Computed values

compound & space group & system & method & avg. 1NN radial relaxation around the defect (+ outward, − inward) [angstrom] & max. displacement of host atoms [angstrom] \\
\hline
w-BN & P6$_3$mc & neutral N monovacancy (V$_{\mathrm{N}}$), simulation box of 48 atoms & PBE & 0.026 & 0.110 \\
TiLi$_2$O$_3$ & Immm & neutral Ti on the Li site (Ti$_{\mathrm{Li}}$), simulation box of 30 atoms & PBEsol & -0.070 & 0.149 \\